DFT results

compound & space group & theory & result \\
\hline
orthorhombic barium strontium tin chloride BaSr2SnCl8 & Pmmm & HSE06 & theoretical direct band gap 4.75 eV; theoretical E_g (with SOC) 4.56 eV; theoretical spin-orbit-corrected direct band-gap energy 4.66 eV \\
orthorhombic europium beryllium hydride EuBeH4 & Pnma & HSE06 & theoretical direct band gap 1.87 eV \\